{"formula": "AlGa3Sb2As2", "sg": "Amm2", "xc": "DFT-HSE06", "energy of mixing from Al2SbAs and Ga2SbAs in the Cmmm structure [meV/atom]": 4.164}
{"formula": "GaAlSbAs", "sg": "Cmmm, No. 65", "xc": "sX-LDA", "remark": "doubtful: it includes the strain energy of another functional's geometry", "energy of mixing from Al2SbAs and Ga2SbAs in the Cmmm structure [meV/atom]": 5.788}